DFT results

* In2Al3P2As3 in C2, monoclinic: HSE06 theoretical max. energy gap near EF 2.118 eV, theoretical energy separation between the highest filled and lowest empty states 2.118 eV
* LuBiO4 in C2/c, monoclinic, N-on-O substitution (N_O) (3-fold site), 1 of 16 replaced: HSE06 (remark: doubtful: the result may have an error that comes from the set-up or the analysis) theoretical max. energy gap near EF 1.713 eV
* MgCdSe2 in P-4m2, S substituting for Se, 1 in 16: r²SCAN theoretical max. energy gap near EF 2.063 eV, theoretical energy separation between the highest filled and lowest empty states 2.063 eV
* In3Ga4AlAs8 in Amm2, neutral H interstitial, 32-atom cell: HSE06 theoretical max. energy gap near EF 0.678 eV, theoretical energy separation between the highest filled and lowest empty states 0.000 eV